Computed values

DFT (r2SCAN) gives zinc-blende aluminium arsenide(110) surface in F-43m (6.1 Å thick film) a γ_surf of 0.92 J/m2.

DFT (r2SCAN) gives a neutral indium-on-aluminum antisite defect in trigonal InGaAlAs3 in P3m1 (supercell of 24 atoms) a calculated largest Eg near the Fermi energy of 0.566 eV and a calculated energy gap between occupied and unoccupied states of 0.566 eV.

DFT-PBEsol predicts that a thin film exposing the (010) face of cadmium orthostannate (film thickness ~10 Å) has an electron affinity (EA) of 5.27 eV.

rigid-ion Morse (force field) predicts that monoclinic Ti2SiO6 in C2 has an average volume per atom of 16.6 Å³/atom.

rev-vdW-DF2 gives a neutral gallium vacancy defect in hexagonal GaBS2 in P-6m2 (supercell of 32 atoms) a calculated energy gap between occupied and unoccupied states of 0.000 eV.

DFT (r2SCAN) gives the (110) surface of B2 RuAl in Pm-3m (12.5 Å film) (remark: doubtful: it includes the strain energy of another functional's geometry) a γ_surf of 2.41 J/m2.

DFT (LDA) gives trigonal Al2NP(11-20) surface in P3m1 (3.5 Å thick film) (remark: doubtful: it includes the strain energy of another functional's geometry) a γ_surf of 0.63 J/m2.

DFT-PBE predicts that chalcopyrite copper gallium selenide has a unit-cell parameter a of 5.678 Å, a cell parameter along the c axis of 11.27 Å, a calculated density of 5.325 g cm⁻³, a nearest-neighbor distance averaged over all atoms of 2.443 Å and a closest atom–atom distance of 2.433 Å. Experiment gives it a = 5.618, c = 11.01 Å (chalcopyrite, 298 K) and a density of 5.56 g/cm³ (chalcopyrite).

DFT (r2SCAN) predicts that rhombohedral ordered In0.4Ga0.4Al0.2P(11-20) surface in R3m (4.0 Å thick film) (remark: doubtful: it includes the strain energy of another functional's geometry) has a γ_surf of 0.63 J/m2.

DFT (LDA) predicts that monoclinic Os2P2NCl in Pc has a calculated Eg^dir of 0.492 eV.

DFT-PBEsol predicts that a sheet of Sb4S3SeTe2 has a unit-cell parameter a of 4.019 Å, a lattice parameter b of 6.948 Å and an out-of-plane distance between the outermost atoms of 6.944 Å.

PET-OMAD-S (machine-learned potential) gives orthorhombic HfSnS4 in Imma a minimum optical phonon frequency ω_min at the Γ point (imaginary modes negative) of 41.17 cm-1.

DFT-PBE gives tetragonal Sr2CuO4(001) surface in I4/mmm (12.1 Å thick film) (remark: doubtful: it includes the strain energy of another functional's geometry) a γ_surf of 0.43 J/m2.

DFT-PBE gives tetragonal NiPtMn2 in I4/mmm (remark: not the ground state) an average volume per atom of 13.9 Å³/atom.

PET-OMAD-S+D3(BJ) (machine-learned potential) gives a neutral S interstitial in TiSn3S7Se in Cm (24-atom cell, from the pure elements) an E_f of 0.41 eV.

revPBE+D3(BJ) gives a 2D slab of rhombohedral ordered In0.5Ga0.5S in R3m (number of layers: 1) a hole effective mass (harmonic mean over directions) of 3.397 m_e.

SCAN predicts that a neutral zinc vacancy defect in tetragonal Ca2ZnN2 in I4/mmm (supercell of 25 atoms) (remark: doubtful: the moment doesn't fit the electron count, so bands are partly filled on this k-mesh) has a net spin magnetization integrated over the cell of 1.816 μ_B and a highest spin magnetic moment among all atomic sites of 0.507 μ_B.

SevenNet-0 (machine-learned potential) gives tetragonal ordered Ba0.5Sr0.5ZrO3 in P4/mmm an average volume per atom of 15.1 Å³/atom.

PET-MAD-S 1.6 (machine-learned potential) predicts that a 2D slab of rhombohedral TlGaSeTe in R3m (number of layers: 1) (remark: doubtful: it includes the strain energy of another functional's geometry) has an enthalpy of formation of -0.30 eV per atom.

DFT-PBE gives monoclinic ordered BeHf0.25Ti0.75Si in P2/m a DOS near EF (about ±0.4 eV) of 0.277 states/eV per atom.

DFT (LDA) predicts that a 2D slab of ordered Hf0.5Zr0.5S1.5Te0.5 has a calculated energy gap between occupied and unoccupied states of 0.077 eV.

PET-OMat-S (machine-learned potential) predicts that the (100) surface of RuPdGe2 in P21 (14.7 Å film) has a γ_surf of 0.87 J/m2.

DFT-PBEsol predicts that orthorhombic MnWSi2(010) surface in Amm2 (7.5 Å thick film) (remark: doubtful) has a DOS near EF (about ±0.2 eV) of 1.105 states/eV per atom.

DFT (LDA) gives a thin film exposing the (100) face of MgZn2Te3 (approximately 11 Å thick, {110} in cubic notation, with selenium replacing the outermost tellurium) an electron affinity (EA) of 3.92 eV.

rev-vdW-DF2 gives monoclinic MnFeP2S6 in C2 an enthalpy of formation of -0.39 eV per atom.

DFT (r2SCAN) predicts that rhombohedral PdNiSi4(11-20) surface in R-3m (5.9 Å thick film) (remark: doubtful) has a DOS near EF (about ±0.2 eV) of 0.422 states/eV per atom.

DFT-PBEsol predicts that manganese replacing iron (12-fold site) in tetragonal diiron arsenide in P4/nmm (sublattice concentration 1/16) has a ΔE_sub of 0.07 eV.

revPBE predicts that the neutral hydrogen interstitial in tetragonal ordered HfVGe0.5Si0.5 in P4mm (supercell of 24 atoms) has a DOS near EF (about ±0.4 eV) of 0.451 states/eV per atom.

DFT (r2SCAN) predicts that rhombohedral ordered Cd0.8Zn0.2Te(11-20) surface in R3m (4.5 Å thick film) has a nearest-neighbor distance averaged over all atoms of 2.708 Å, a separation of the film's two opposite outermost atomic planes of 2.889 Å and a closest atom–atom distance of 2.570 Å.

PET-OMat-S (machine-learned potential) predicts that a neutral ruthenium vacancy defect in tetragonal TaRuN in P4/nmm (relative to the pure elements, supercell of 24 atoms) has an E_f of 1.23 eV.

DFT (r2SCAN) predicts that rhombohedral ordered InP0.2As0.8(11-20) surface in R3m (4.3 Å thick film) has an ionization potential of 5.38 eV.

DFT-PBE predicts that trigonal LN has a unit-cell parameter a of 5.186 Å and a cell parameter along the c axis of 14.00 Å. Measurements on it find a = 5.148 Å (trigonal, single crystal).